DFT results

Compound  Symmetry  Case  Theory  Heat of formation [eV/atom]
Ni3Au6O14  R-3, no. 148  NM calculation  r2SCAN+U  -0.3
Sc4TaNb3O16  Pmm2, no. 25  -  r²SCAN  -3.4
Ta4Ag7Al29  P4/mmm, no. 123  -  r²SCAN  0.0
Lu6TcO12  R-3, no. 148  -  r²SCAN  -3.4
cubic perovskite LaGaO3  -  -  r²SCAN  -2.9
Ba4BiGaSb2O12  P4/m, no. 83  -  r2SCAN+rVV10  -2.4
Ca2Sc4O7  P-1, no. 2  -  r²SCAN  -3.4
CeSn7O16  P-421m  no spin  HSE06  -1.9
Mg2Zn2N2IBr  Pbca, no. 61  -  r2SCAN+rVV10  -0.8
Cs4Al2O5  Pnma, no. 62  -  r²SCAN  -2.3
Ti2VO6  P4_2/mnm, no. 136  -  r2SCAN+U  -3.0
MgSb3Te2  P-3m1  -  r2SCAN+rVV10  -0.2
Mn3Fe2Ge3  P6_3/mcm, no. 193  -  r²SCAN  -0.1
InGa3Al3  I4mm, no. 107  -  r²SCAN  0.1
CdCN2  P63/mmc  -  r2SCAN+D4  0.0
MnFeO3  C2/m  -  r2SCAN+U  -1.8
CuTa3O8  P-62m  -  r²SCAN  -2.7
KSr3Ti2Ta2O12  P-4m2  -  r²SCAN  -3.3
L-SbOF  Pnma  -  HSE06  -1.8
Si3O6At  C2/m  -  r2SCAN+rVV10  -2.7
Tl5SrTiVS8  P2_1, no. 4  -  r2SCAN+rVV10  -1.0
K2SiS4  C2/m, no. 12  -  r²SCAN  -1.1
Ca2SnSiO4I2  P-1, no. 2  -  r²SCAN  -2.5
TiVC2  P4/mmm, no. 123  -  r²SCAN  -0.7
SnC2H6F2  P21/c  -  r2SCAN+rVV10  -0.8
GeNbOI4F  C2, no. 5  -  r2SCAN+D4  -1.2
Ba3P  C2/m, no. 12  -  r2SCAN+rVV10  -0.8
SiBCP  P3m1, no. 156  -  HSE06  -0.2
Dy2Pd2Pb  P4/mbm  -  r²SCAN  -0.9
Li2In4AlAs3Se4  C2, no. 5  -  r2SCAN+rVV10  -0.8
Na4Hf3O7(O2)  P2_12_12_1, no. 19  -  r2SCAN0  -2.8
SrSe2  P6_3/mmc, no. 194  -  optB86b-vdW  -1.2